{"formula": "Y2BaTe4", "sg": "Pnma, no. 62", "case": "Y_{Ba} center, in the growth limit that most favours this defect", "xc": "r2SCAN+rVV10 with HSE06 band edges", "charge-state +1 formation energy (EF at the VB maximum) [eV]": -0.51, "charge-state 0 formation energy (EF at the VB maximum) [eV]": 0.88}
{"formula": "SnI2O6F2", "sg": "P2_1, no. 4", "xc": "r2SCAN+rVV10", "energy above the convex hull [meV per atom]": 0.0, "E_coh [eV/atom]": 3.39, "density [g/cm³]": 5.28, "E_form (SOC) [eV/atom]": -1.084}